Computed values

alpha-cristobalite SiO2 (101) surface carrying 4.9 × 10¹⁴ single silanols/cm², band of the O-H stretch of hydrogen-bonded OH bonded to Si (one mode per cell) at the reacting site before the step O-Ru(C5H5)* + H2O → O-Ru(OH)* + CpH (earlier: RuCp2 binds at O-H and loses Cp as CpH), 1.6 nm² cell | r²SCAN+rVV10 (remark: not checked against measurements) | IR intensity per cell from the dynamic dipole normal to the surface: 17 km/mol